pristine CoSi2(111) terminated by a complete Si–Co–Si triple layer, surface Co atom (bonded to 7 Si, and to Cl of the adsorbate; 0.5 Å below the adsorbate-free surface's top heavy atom) beside reacted WCl5 (split into Cl2W (on Co and Si), 2 × Cl (on Si) and Cl (on Co and Si)), adsorbed at a surface density of 0.91 × 10¹⁴ per cm²
functional: r²SCAN ΔSCF on r²SCAN+rVV10 geometries
remark: its lab check passed, but had no case like this; its calibration, in a metal, may not carry over; other products may be lower
E_B(Co 2p3/2) (E_F = 0, calibrated to one experimental line): 778.34 eV

adsorbate-free Co(0001), surface Co atom (bonded to 9 Co, and to Si and Cl of the adsorbate; 0.2 Å above the adsorbate-free surface's top heavy atom) beside reacted SiCl4 (split into Cl2Si (on Co) and 2 × Cl (on Co)), adsorbed at a surface density of 1.19 × 10¹⁴ per cm²
functional: r²SCAN ΔSCF on r²SCAN+rVV10 geometries
remark: its lab check passed, but had no case like this; its calibration, in a metal, may not carry over; other products may be lower; about the mean of a spin-split line
E_B(Co 2p3/2) (E_F = 0, calibrated to one experimental line): 778.24 eV